First-principles data

formula; space group; method; result
monoclinic Hf8MnCo2; C2/m, no. 12; r²SCAN; "unsigned quadrupole coupling constant (QCC) of Co 46.5 MHz; Co NQR frequency ν_NQR (highest line) 9.35 MHz"
monoclinic MnSO4·4H2O; P21/c, no. 14; r2SCAN+U+rVV10; "average Bader charge of Mn 1.63 e; average Bader charge of H 0.64 e; average Bader charge of S 4.07 e; average Bader charge of O -1.35 e"